## Cs2KScV2O8 [P3m1]
CHGNet 0.3.0 (machine-learned potential) results
polycrystalline shear wave velocity: 2.237 km s⁻¹
Debye characteristic temperature from elastic data: 284.4 K

## Sr3Ti2RuO9 [P-3m1]
PBEsol results
polycrystalline shear wave velocity: 4.341 km s⁻¹
Debye characteristic temperature from elastic data: 631.1 K

## Pd4TeSeS6 [P1]
PET-MAD-S 1.6 (machine-learned potential) results
polycrystalline shear wave velocity: 1.948 km s⁻¹
Debye characteristic temperature from elastic data: 231.9 K

## Mo6CoNiB6 [C2/m]
MACE-MPA-0 (machine-learned potential) results
polycrystalline shear wave velocity: 4.492 km s⁻¹
Debye characteristic temperature from elastic data: 686.2 K

## Cd4S3O [P-43m]
SevenNet-l3i5 (machine-learned potential) results
polycrystalline shear wave velocity: 1.735 km s⁻¹
Debye characteristic temperature from elastic data: 203.4 K

## Rh2CoNiTi3Al [Amm2]
PET-OMat-S (machine-learned potential) results
polycrystalline shear wave velocity: 2.176 km s⁻¹
Debye characteristic temperature from elastic data: 304.4 K

## Na2Se2S [Cmc2_1]
PET-OMat-S+D3(BJ) (machine-learned potential) results
polycrystalline shear wave velocity: 1.934 km s⁻¹
Debye characteristic temperature from elastic data: 226.8 K

## Y2TaNbO8 [P2]
MACE-MPA-0 (machine-learned potential) results
polycrystalline shear wave velocity: 3.124 km s⁻¹
Debye characteristic temperature from elastic data: 445.5 K

## Hf3ZrSi4S4 [I4mm]
PBEsol results
polycrystalline shear wave velocity: 3.587 km s⁻¹
Debye characteristic temperature from elastic data: 466.9 K

## Ga3AsP2O12 [C2]
PBEsol results
polycrystalline shear wave velocity: 2.551 km s⁻¹
Debye characteristic temperature from elastic data: 355.2 K

## Mg3Cd5Hg2S2Se8 [Pm]
PET-OMAD-S (machine-learned potential) results
polycrystalline shear wave velocity: 1.605 km s⁻¹
Debye characteristic temperature from elastic data: 179.8 K

## SrBaPbF6 [P3m1]
SevenNet-0 (machine-learned potential) results
polycrystalline shear wave velocity: 2.195 km s⁻¹
Debye characteristic temperature from elastic data: 276.7 K

## Mg2ZnCd5O8 [Cm]
MACE-MPA-0 (machine-learned potential) results
polycrystalline shear wave velocity: 2.179 km s⁻¹
Debye characteristic temperature from elastic data: 296.4 K

## HfZrN2 [P4/mmm]
PBEsol results
polycrystalline shear wave velocity: 3.921 km s⁻¹
Debye characteristic temperature from elastic data: 573.4 K

## SiGe7 [P-43m]
PBE results
polycrystalline shear wave velocity: 3.156 km s⁻¹
Debye characteristic temperature from elastic data: 361.9 K

## Na4Ag4SeSTe2 [I4mm]
PET-MAD-S 1.6 (machine-learned potential) results
polycrystalline shear wave velocity: 1.699 km s⁻¹
Debye characteristic temperature from elastic data: 198.3 K

## zinc silicate (Zn2SiO4) [Pbam]
PBEsol results
polycrystalline shear wave velocity: 3.510 km s⁻¹
Debye characteristic temperature from elastic data: 560.9 K
experiment: Zn2SiO4 (willemite, R-3): Debye temperature 815 K (298 K, calorimetric, effective value from room-temperature heat capacity)

## Mg3Cd3Se4S2 [Cm]
MACE-MPA-0 (machine-learned potential) results
polycrystalline shear wave velocity: 1.977 km s⁻¹
Debye characteristic temperature from elastic data: 219.3 K

## Cd2SiGeAs4 [I-4]
r²SCAN results
polycrystalline shear wave velocity: 2.497 km s⁻¹
Debye characteristic temperature from elastic data: 284.8 K

## TiTaGe2 [Amm2]
PBE results
polycrystalline shear wave velocity: 2.160 km s⁻¹
Debye characteristic temperature from elastic data: 283.4 K

## Mg2SiGeO6 [R3]
rigid-ion Morse (force field) results
polycrystalline shear wave velocity: 4.476 km s⁻¹
Debye characteristic temperature from elastic data: 705.2 K

## YCo4Ni [Cmmm]
MACE-MPA-0 (machine-learned potential) results
polycrystalline shear wave velocity: 2.876 km s⁻¹
Debye characteristic temperature from elastic data: 398.8 K

## GaFe3O6 [R3]
PET-OMat-S (machine-learned potential) results
polycrystalline shear wave velocity: 3.972 km s⁻¹
Debye characteristic temperature from elastic data: 604.3 K

## SnGeSi4O12 [C2]
rigid-ion Morse (force field) results
polycrystalline shear wave velocity: 2.711 km s⁻¹
Debye characteristic temperature from elastic data: 366.9 K

## Ru2Rh4CoPtAl8 [I4mm]
PET-OMat-S (machine-learned potential) results
polycrystalline shear wave velocity: 3.447 km s⁻¹
Debye characteristic temperature from elastic data: 480.6 K

## Cu2AgTeS3Cl [Cm]
PET-OMat-S+D3(BJ) (machine-learned potential) results
polycrystalline shear wave velocity: 1.940 km s⁻¹
Debye characteristic temperature from elastic data: 236.3 K

## PtNiCu2 [Pmm2]
PBEsol results
polycrystalline shear wave velocity: 2.367 km s⁻¹
Debye characteristic temperature from elastic data: 344.5 K

## Cu4Mn2SiGeS8 [Pm]
MACE-MPA-0 (machine-learned potential) results
polycrystalline shear wave velocity: 2.531 km s⁻¹
Debye characteristic temperature from elastic data: 316.7 K

## Si4SnGe3 [P-43m]
PBE results
polycrystalline shear wave velocity: 3.518 km s⁻¹
Debye characteristic temperature from elastic data: 404.8 K

## Hf2TiZr3N4 [Cm]
PET-OMat-S (machine-learned potential) results
polycrystalline shear wave velocity: 2.813 km s⁻¹
Debye characteristic temperature from elastic data: 390.0 K

## Mg2SnSiO6 [R3]
PBE results
polycrystalline shear wave velocity: 4.383 km s⁻¹
Debye characteristic temperature from elastic data: 666.7 K

## Cd2Hg3ZnSe3Te3 [Cm]
SevenNet-l3i5 (machine-learned potential) results
polycrystalline shear wave velocity: 1.354 km s⁻¹
Debye characteristic temperature from elastic data: 142.4 K